Calculated properties

| Compound | Symmetry | Method | Result |
|---|---|---|---|
| AuF$_{5}$Pb | C2/c | r2SCAN+SOC | valence-band spin splitting 0.00 meV; valence-band spin-splitting constant 0.00 eV Å; conduction-band spin splitting 0.00 meV; spin-splitting parameter α of the conduction band 0.00 eV Å |
| Pt(NH$_{3}$)$_{4}$Cl$_{2}$·4NH$_{3}$ | P2$_{1}$/c | r2SCAN+SOC | valence-band spin splitting 0.00 meV; valence-band spin-splitting constant 0.00 eV Å; conduction-band spin splitting 0.00 meV; spin-splitting parameter α of the conduction band 0.00 eV Å |
| C$_{10}$H$_{15}$N$_{3}$O$_{2}$ | P2/c | r2SCAN+SOC | valence-band spin splitting 0.00 meV; valence-band spin-splitting constant 0.00 eV Å; conduction-band spin splitting 0.00 meV; spin-splitting parameter α of the conduction band 0.00 eV Å |
| C13H14O5 | P21 | r2SCAN+SOC | valence-band spin splitting 0.00 meV; conduction-band spin splitting 0.00 meV |
| C22H16Ag4N14O12 | P-1 | r2SCAN+SOC | valence-band spin splitting 0.00 meV; valence-band spin-splitting constant 0.00 eV Å; conduction-band spin splitting 0.00 meV; spin-splitting parameter α of the conduction band 0.00 eV Å |
| Rb2IF5 | P-1 | r2SCAN+SOC | valence-band spin splitting 0.00 meV; valence-band spin-splitting constant 0.00 eV Å; conduction-band spin splitting 0.00 meV; spin-splitting parameter α of the conduction band 0.00 eV Å |
| CH$_{6}$ClN$_{2}$NaO$_{2}$ | Pmn2$_{1}$ | r2SCAN+SOC | valence-band spin splitting 0.00 meV; conduction-band spin splitting 0.00 meV |
| Au$_{4}$P$_{8}$Si | I4$_{1}$/a | r2SCAN+SOC | valence-band spin splitting 0.00 meV; valence-band spin-splitting constant 0.00 eV Å; conduction-band spin splitting 0.00 meV; spin-splitting parameter α of the conduction band 0.00 eV Å |
| BiHf$_{2}$Rh$_{2}$Sb | Pm | r2SCAN+SOC | valence-band spin splitting 15 meV; valence-band spin-splitting constant 0.21 eV Å; conduction-band spin splitting 18 meV; spin-splitting parameter α of the conduction band 0.18 eV Å |
| C$_{5}$H$_{6}$ClN$_{3}$O | P2$_{1}$/c | r2SCAN+SOC | valence-band spin splitting 0.00 meV; valence-band spin-splitting constant 0.00 eV Å; conduction-band spin splitting 0.00 meV; spin-splitting parameter α of the conduction band 0.00 eV Å |
| ClCsHI | Pm | r2SCAN+SOC | valence-band spin splitting 0.00 meV; conduction-band spin splitting 0.00 meV |
| GaO$_{6}$PaSr$_{2}$ | P2$_{1}$/c | r2SCAN+SOC | valence-band spin splitting 0.00 meV; valence-band spin-splitting constant 0.00 eV Å; conduction-band spin splitting 0.00 meV; spin-splitting parameter α of the conduction band 0.00 eV Å |
| Ag$_{2}$S$_{4}$SnTi | Pmn2$_{1}$ | r2SCAN+SOC | valence-band spin splitting 0.00 meV; conduction-band spin splitting 10 meV; spin-splitting parameter α of the conduction band 0.26 eV Å |
| CrHLaO$_{5}$ | P2$_{1}$/c | r2SCAN+SOC | valence-band spin splitting 0.00 meV; valence-band spin-splitting constant 0.00 eV Å; conduction-band spin splitting 0.00 meV; spin-splitting parameter α of the conduction band 0.00 eV Å |
| CeLiOP | P4/nmm | r2SCAN+SOC | valence-band spin splitting 0.00 meV; valence-band spin-splitting constant 0.00 eV Å; conduction-band spin splitting 0.00 meV; spin-splitting parameter α of the conduction band 0.00 eV Å |
| LiSbSeS | Cc | r2SCAN+SOC | valence-band spin splitting 210 meV; conduction-band spin splitting 280 meV |
| (H$_{3}$O)Cl·H$_{2}$O | P2$_{1}$/c | r2SCAN+SOC | valence-band spin splitting 0.00 meV; valence-band spin-splitting constant 0.00 eV Å; conduction-band spin splitting 0.00 meV; spin-splitting parameter α of the conduction band 0.00 eV Å |
| FLi$_{2}$O$_{2}$Sc | Pmmn | r2SCAN+SOC | valence-band spin splitting 0.00 meV; valence-band spin-splitting constant 0.00 eV Å; conduction-band spin splitting 0.00 meV; spin-splitting parameter α of the conduction band 0.00 eV Å |
| ordered Hg$_{0.5}$Cd$_{0.5}$Te | P-4m2 | r2SCAN+SOC | valence-band spin splitting 3 meV; conduction-band spin splitting 0.00 meV; spin-splitting parameter α of the conduction band 0.82 eV Å |
| ordered Rb$_{0.5}$K$_{0.5}$Te | P-62m | r2SCAN+SOC | valence-band spin splitting 0.00 meV; conduction-band spin splitting 0.00 meV |
| CsNbPbS$_{4}$ | P2$_{1}$/m | r2SCAN+SOC | valence-band spin splitting 0.00 meV; valence-band spin-splitting constant 0.00 eV Å; conduction-band spin splitting 0.00 meV; spin-splitting parameter α of the conduction band 0.00 eV Å |
| C7H14INaO6 | C2221 | r2SCAN+SOC | valence-band spin splitting 39 meV; conduction-band spin splitting 0.00 meV |
| Rb₂KInSb₂ | No. 72 | r2SCAN+SOC | valence-band spin splitting 0.00 meV; valence-band spin-splitting constant 0.00 eV Å; conduction-band spin splitting 0.00 meV; spin-splitting parameter α of the conduction band 0.00 eV Å |
| Ca$_{10}$F$_{2}$O$_{24}$P$_{5}$V | Pm | r2SCAN+SOC | valence-band spin splitting 2 meV; conduction-band spin splitting 3 meV |